First-principles data

PtAl2 (space group Fm-3m), fluorite-type structure, in tension along [110], other stresses relaxed
functional: r2SCAN
remark: past the peak, where the crystal may have given way; past the first instability in r2SCAN
distance between the Pt-Al neighbours that the load stretches most (at 22.5% tensile strain): 2.875 Å